Simulation summary

Crystal	Space group	System	Method	Remark	Result
HgZn2Se3	Cc	-	r2SCAN	-	bulk modulus K 60 GPa
ZnAg2SiS4	Pc	-	an optimally tuned hybrid (PBE-based)	-	optimally tuned αSR 30.5 %; quadratic spread of the Wannier function used to tune the functional 2.03 Å²
Rh2FeSn	I4/mmm	-	r2SCAN	-	shear modulus μ 84 GPa; E-modulus 222 GPa
GaV3N	Cmcm	-	r2SCAN	-	Wulff shape flatness 1.097; relative area of the most exposed facet family in the Wulff construction 49 %; weighted surface energy of the Wulff shape 2.12 J/m2
SnGa2Te	I-42d	-	HSE06	-	calculated Eg^dir 0.68 eV; calculated E_gap with SO coupling 0.49 eV
Ca2Ta2O7	Fd-3m	-	r2SCAN+rVV10	-	bulk modulus K 166 GPa
Rb2CeMnO4	P2/m	-	r2SCAN+U	-	atomic volume 16.6 Å3/atom
ordered Mg0.2Zn0.8Se	P3m1	-	r2SCAN	-	calculated band gap Eg 1.99 eV
Nb3Sc2Ge3	Amm2	species: O2	r2SCAN	-	energy liberated on incorporation of O2 11.86 eV per molecule; first-step gravimetric O2 capacity 3.3 %
Pd2CaSb	Pnma	-	r2SCAN	-	heat of formation -0.83 eV/atom
Ca3CuAg	Pmc21	-	r2SCAN+rVV10	-	heat of formation -0.13 eV/atom
MnGe2Se4	R-3m	-	r2SCAN	-	crystal density 5.44 g/cm^3; formation energy ΔEcp relative to the most competing phases 57 meV atom⁻¹; atomisation energy per atom 3.43 eV/atom; DOS(EF) 0.25 per eV per atom
TaCu2AgS4	P-42m	-	HSE06	-	calculated Eg^dir 3.44 eV; calculated E_gap with SO coupling 2.82 eV; crystal density 4.73 g/cm^3; formation energy ΔEcp relative to the most competing phases -7 meV atom⁻¹
Ta3B2 (201) surface	P4/mbm	-	r2SCAN	-	work function 4.45 eV
In2CdGeN4	I-42m	-	HSE06+D3	-	heat of formation -0.04 eV/atom
Sn3Au8Sr2Ba	Pnnm	slab: large	r2SCAN	-	ΔE_ads(COOH) at the r²SCAN level -1.43 eV
BiAgSCl2	Cmcm	-	HSE06	-	calculated Eg^dir 2.03 eV
LiSbF4	P2_13	-	r2SCAN+rVV10	-	crystal density 4.34 g/cm^3; formation energy ΔEcp relative to the most competing phases -1 meV atom⁻¹; atomisation energy per atom 4.05 eV/atom
double perovskite MoNiBa2O6 (111) surface	-	-	r2SCAN+U+rVV10	may be polar	surface energy γ 1.79 J/m2
Ni2U	P6_3/mmc	-	r2SCAN	-	shear modulus μ 59 GPa; E-modulus 156 GPa
AlSiTe	R-3m	-	an optimally tuned hybrid (PBE-based)	-	optimally tuned αSR 20.9 %; quadratic spread of the Wannier function used to tune the functional 2.35 Å²
CsTlO2	P63/mmc	(11-21) surface	r2SCAN	-	surface energy γ 0.28 J/m2
Mo2LiO4	Imma	-	r2SCAN+U+rVV10	-	shear modulus μ 43 GPa; E-modulus 112 GPa
In9Sb8N	P1	-	r2SCAN	-	bulk modulus K 47 GPa